Q: What does GGA-PBE give for TlBiTeSe [C2/m]?
A: The avg. NN distance at the Te site (6 neighbors) is 3.296 Å.